DFT results

formula & symmetry & system & method & remark & result \\
\hline
the reaction MoO2Cl2* → MoOCl2* + O* on Mo(321) precovered with 10.8 H per nm² & - & 1.11 nm² cell & r²SCAN+rVV10//rev-vdW-DF2 & the same calculation in rev-vdW-DF2 missed its lab check on clean surfaces' barriers; the layer rearranges into a higher form than its reference, and a lower one may exist & transition-state energy relative to the gas-phase reactant -4.53 eV; transition-state destabilisation relative to the clean surface, both energies referenced to the gas (positive = less stable) 2.04 eV \\
silanol-terminated SiO$_{2}$ (α-cristobalite, (101) face) with 4.9 single ≡Si–OH sites per nm² & - & N atom (in C9H17N2Zr; bonded to 2 C and Zr; accepting an H bond from O; one of 2 alike) of the adsorbed product of the step O-H* + ZrCp(NMe2)3 → O-Zr(C5H5)(NMe2)2* + HNMe2, coverage 0.61 per nm² & PBEsol ΔSCF on r²SCAN+rVV10 geometries & its lab check passed, but had no case like this; the product may have lower forms & N 1s binding energy (referenced to the vacuum level of the adsorbate-free surface, calibrated to one measured line) 403.64 eV \\
2×1-reconstructed clean Si(001) & - & reaction C2H2(g) → C2H2* (addition to dangling bonds; one C atom bonds to each site) at the two atoms of one dimer (bare Si and bare Si), 2.36 nm² cell & rev-vdW-DF2//r²SCAN+rVV10 & not checked against measurements; one of the step's bonds has already formed & ΔE$_{ads}$ before reaction (negative if bound) -0.62 eV \\
monoclinic HfO2 & P21/c & Zr on Hf's site next to interstitial N, charge +3, C1 symmetry, local vibrational mode: the highest of 2 & RPBE at r²SCAN's lattice & its lab check passed, but had no case like this; the structure may be metastable in r2SCAN & harmonic frequency calculated in the 96-atom host supercell with one k-point 998 1/cm \\
monoclinic Hf$_{0.5}$Zr$_{0.5}$O$_{2}$, space group P21/c, doped with gadolinium (6.25% of cation sites) and containing 1.56% compensating oxygen vacancies & - & clamped to the polar phase's (111) plane at +2% biaxial strain, in its own lowest orientation, one quasi-random Hf15Zr15Gd2O63 cell & GGA-PBEsol & not checked against measurements; 4f levels left out & theoretical E$_{gap}$ (counting any defect levels) 3.69 eV \\
isolated neutral Cl–Mo diatomic system & - & lowest electronic state found, head-on collision, by centre-of-mass energy & scalar-relativistic r²SCAN & not checked against measurements & r$_{min}$ at 1 eV 1.734 angstrom; r$_{min}$ at 3 eV 1.667 angstrom; r$_{min}$ at 10 eV 1.516 angstrom; r$_{min}$ at 30 eV 1.302 angstrom; r$_{min}$ at 100 eV 1.032 angstrom; r$_{min}$ at 300 eV 0.795 angstrom \\
RhO(CH$_{2}$CHCH$_{2}$)* dissociation into RhO* and CH$_{2}$CHCH$_{2}$* on Rh(111) & - & - & optB88-vdW//rev-vdW-DF2 & this method puts whole depositions too far uphill & Δ$_{r}$E for separately adsorbed species 0.41 eV \\
the reaction HCHO* → HCO* + H* on Si-terminated C49-TiSi2(021) (axes a < c < b) & - & - & harmonic transition-state theory on optB88-vdW//rev-vdW-DF2 & the same calculation in rev-vdW-DF2 missed its lab check on barriers & log10 of the backward rate constant in site⁻¹ s⁻¹ at 300 °C and unit coverages 6.7; base-10 logarithm of the reactive sticking coefficient at 300 °C 0.0 \\
BPSG oxide with atomic ratios B/Si = 3/14 and P/Si = 2/14 (simulation cell Si$_{28}$B$_{6}$P$_{4}$O$_{75}$) & - & one H2O molecule, at one cell's bottleneck, in a ring of 8 Si, 2 B, 1 P and 11 O atoms, centred 2.04 Å from the nearest atom of the undisturbed glass, closest contact H to O 1.58 Å & PBE0-D3(BJ) on r²SCAN+rVV10 geometries & not checked against measurements; the glass is a bond-switching model; a lower path may be missing & percolation barrier for permeation through the glass, measured from the free gas 0.23 eV; E$_{TS}$ − E$_{min}$ for diffusion (TS: highest point of the easiest path through the glass, min: lowest-energy site) 0.85 eV \\
freestanding (011)-oriented monoclinic ZrO$_{2}$ (P21/c) thin film with a thickness of 10 cation layers & - & bare & r²SCAN+rVV10 & this method missed its lab check & interlayer relaxation between cation layers 1 and 2 relative to the bulk (numbered from the surface, averaged over both faces) -17.1 %; interlayer relaxation between cation layers 2 and 3 relative to the bulk (numbered from the surface, averaged over both faces) 5.9 %; interlayer relaxation between cation layers 3 and 4 relative to the bulk (numbered from the surface, averaged over both faces) -2.9 %; interlayer relaxation between cation layers 4 and 5 relative to the bulk (numbered from the surface, averaged over both faces) 1.0 %; interlayer relaxation between cation layers 5 and 6 relative to the bulk (numbered from the surface, averaged over both faces) -1.2 % \\
decomposition of adsorbed Ti(NH3)I4 to adsorbed TiI4 and adsorbed NH3 on N/Ti-terminated TiN(100) & - & - & rev-vdW-DF2 & this method puts whole depositions too far uphill; an adsorbed state has a lower form, perhaps behind a barrier & Δ$_{r}$E for separately adsorbed species 1.85 eV \\
gas-phase reaction Hf(CH3)2Cp2 + Si(O)(OSiH3)3 → Hf(CH2)(CH3)Cp2 + Si(OH)(OSiH3)3 & - & second reactant: a molecular model of a non-bridging oxygen, which is an Si-O radical; surface modeled: silica & collision theory for hard spheres 5 Å across & not checked against measurements; no saddle was found, and the real rate may be far lower; one step's saddle wasn't found in DFT & log10 of an upper bound on the high-pressure-limit rate coefficient in cm³ molecule⁻¹ s⁻¹ at 100 °C -9.7; log10 of an upper bound on the high-pressure-limit rate coefficient in cm³ molecule⁻¹ s⁻¹ at 200 °C -9.6; log10 of an upper bound on the high-pressure-limit rate coefficient in cm³ molecule⁻¹ s⁻¹ at 300 °C -9.6; log10 of an upper bound on the high-pressure-limit rate coefficient in cm³ molecule⁻¹ s⁻¹ at 400 °C -9.6 \\
vacant S site near the amorphous HfO$_{2}$/monolayer WS$_{2}$ interface & - & 1.5 Å into the monolayer WS2 from interface 2, at a site bonded to 3 W & r²SCAN+rVV10 & one site in one model; one charge is only metastable; the same calculation in HSE06 missed its lab check & CTL (-1/-2) referenced to the VBM of single-layer WS$_{2}$ 1.93 eV \\
monoclinic InGaZnO$_{4}$ (IGZO) & #10 & antisite Zn on the Ga sublattice, Ga and Zn ordered in rows, charge +1, spin 1, about Cs symmetry, nucleus: In with 6 O at 2.14 to 2.24 Å, 3.28 Å from the atom with the most spin, mean of 2 alike & DD-PBE0 on HSE06 geometries & - & NQCC of ¹¹⁵In 153 MHz; atomic spin population (Voronoi partitioning) -0.002 electrons \\
adsorbed HCOO on the (111) surface of platinum & - & 1.29 nm² cell & rev-vdW-DF2 & - & ΔE$_{f}$ per adsorbate at θ = 7.8 nm⁻² (ref. H$_{2}$O(g), CH$_{4}$(g), H$_{2}$(g)) 1.81 eV; ΔE$_{f}$ per adsorbate at θ = 8.6 nm⁻² (ref. H$_{2}$O(g), CH$_{4}$(g), H$_{2}$(g)) 2.00 eV; ΔE$_{f}$ per adsorbate at θ = 9.3 nm⁻² (ref. H$_{2}$O(g), CH$_{4}$(g), H$_{2}$(g)) 2.22 eV \\
gas-phase ion-pair formation e⁻ + Sb(vinyl)Cl2 → Sb(vinyl)Cl⁺ + Cl⁻ + e⁻ & - & - & ωB97M-V//ωB97X-D3(BJ) & not checked against measurements & 0 K thermochemical threshold energy 7.55 eV \\
a 6-atom Rh cluster on Ru(0001), with a quarter layer of O in hcp hollows (2×2) & - & lowest heaped or upright form & r²SCAN+rVV10 & the slab's magnetism may be an artefact & shortest Rh-Rh internuclear distance in the cluster 2.45 angstrom; distance to the nearest surface O atom 2.03 angstrom; total Bader charge of the cluster 0.33 e; Hirshfeld-partitioned net spin moment on the supported cluster 4.4 μ_B; binding energy of the cluster to the surface, relative to the free cluster in the same frozen geometry (positive if bound) 12.41 eV \\
Si dangling bond bonded to two C atoms and one N atom near the interface between nitrided SiO$_{2}$ and 4H-SiC(11$\bar{2}$0) & - & 0.7 Å into the 4H-SiC from interface 2 & HSE & one site in one model; this method failed its lab check & Franck–Condon level for 0 → -1 above the valence band top of 4H-SiC 3.52 eV; Franck-Condon relaxation energy in charge state -1 after the vertical transition from 0 0.75 eV; Franck–Condon level for -1 → 0 above the valence band top of 4H-SiC 1.83 eV; Franck-Condon relaxation energy in charge state 0 after the vertical transition from -1 0.93 eV; ΔQ (0/-1) 1.7 amu^½ Å \\
lone Mo atom adsorbed on Cu(100) with both in-plane lattice constants expanded by 3% & - & - & RPBE & not checked against measurements & E$_{d}$ (hopping, easiest direction) 0.496 eV; activation energy for adatom exchange with a surface atom 0.417 eV \\
4H-silicon carbide & - & Se at the C position, 4H polytype, hexagonal (h) C site, charge +2, no free-carrier scattering, averaged over directions & PBEsol (partly with r²SCAN force constants) + T-matrix and Boltzmann transport & the same calculation in r2SCAN missed its lab check on dopants that give free carriers; the defect's scattering is probably a little low & phonon thermal conductivity at 300 K and a defect density of 1 × 10¹⁷ cm⁻³ 422 W/(m·K); lattice thermal conductivity at 300 K for a defect concentration of 1 × 10¹⁸ cm⁻³ 398 W/(m·K); κ$_{ph}$ (T = 300 K, n$_{def}$ = 1 × 10¹⁹ cm⁻³) 309 W/(m·K); lattice thermal conductivity (LTC) with 1 × 10^20 defects/cm^3 at T = 300 K 166 W/(m·K) \\
reaction H$_{2}$O + Si(OH)$_{3}$(OAl(OH)$_{2}$(H$_{2}$O)) → Si(OH)$_{4}$ + Al(OH)$_{3}$(H$_{2}$O) in aqueous solution & - & undissociated molecules at 1 mol/L in pure water, no explicit solvent & PBE0-D3(BJ)/SMD//B3LYP-D4 & checked against only a few measurements & reaction free energy at 25 °C 18.4 kJ mol⁻¹ \\
gaseous FeOCl & - & name: chlorooxoiron & ωB97M-V without VV10//ωB97X-D3(BJ) & not checked against measurements; a ground state's spin is unsure & α$_{iso}$ (static, electronic) 7.19 Å³ \\
gaseous GeH(vinyl) & - & name: hydrido(vinyl)germanium & B2GP-PLYP-D3(BJ)//ωB97X-D3(BJ) & not checked against measurements & vertical ionization potential 8.73 eV; adiabatic IP (cation undergoes rearrangement) 7.30 eV; E(neutral) − E(anion) with both at the neutral equilibrium geometry 0.83 eV; adiabatic electron affinity (AEA) 0.92 eV; VDE of the anion 0.93 eV \\
amorphous In-Ga-Zn oxide (In:Ga:Zn = 1:3:2) & - & In atom (neighbours O at 2.01, 2.04, 2.06 and 2.10 Å; nearest metal Zn at 2.88 Å; 4.49 Å from the defect) at an O vacancy (charge +1; the missing O was bonded to 2 Ga and 1 Zn; nearest metals Ga at 1.7 Å, Zn at 2.9 Å, Ga at 3.0 Å, Ga at 3.1 Å and Ga at 3.3 Å) & r²SCAN & a learned potential made the glass; this form is never the stable one in HSE06 & s-projected atomic spin population (PAW sphere) 0.008 electrons; p contribution to the atom's net spin in its projector augmented-wave (PAW) sphere 0.004 electrons; d spin density integrated over the atom's PAW sphere 0.000 electrons \\